low-density amorphous InGaZnO4 (5.24 g/cm³), O atom (of those within 4 Å) whose 1s level changes most at interstitial H (charge -1) by HSE06 on r2SCAN geometries (remark: such values missed their lab check; a learned potential made the glass; some sites aren't minima in HSE06; some sites include a lasting rearrangement of the glass; most sites probably have a lower form) → mean absolute ¹⁷O NQCC (C_Q) for the 3 sites with a first coordination shell of 1 In and 2 Ga 5.27 MHz, size of the quadrupole coupling C_Q of ¹⁷O (mean over the 4 sites where it's bonded to 1 In, 1 Ga and 1 Zn) 4.38 MHz, size of the quadrupole coupling C_Q of ¹⁷O (mean over the 3 sites where it's bonded to 1 In, 1 Ga and 2 Zn) 3.30 MHz